DFT results

With EAM (force field), we obtain for TiPd2Ag4 (space group C2/m) (remark: doubtful: it relaxed to a cell whose proportions differ from the given one's by over 8%) a G_VRH of 34.84 GPa, a Hill-averaged Young's modulus of 95.73 GPa, a ν (Hill average) of 0.374, a longitudinal wave speed cL in a polycrystal of 4.165 km s⁻¹, a transverse wave speed cT in a polycrystalline solid of 1.870 km s⁻¹ and a θD^el of 246.8 K.
With PET-MAD-S 1.6 (machine-learned potential), we obtain for CsPo (space group P63/mmc) a G_VRH of 4.93 GPa, a Hill-averaged Young's modulus of 13.07 GPa, a ν (Hill average) of 0.327, a longitudinal wave speed cL in a polycrystal of 1.942 km s⁻¹, a transverse wave speed cT in a polycrystalline solid of 0.986 km s⁻¹ and a θD^el of 85.98 K.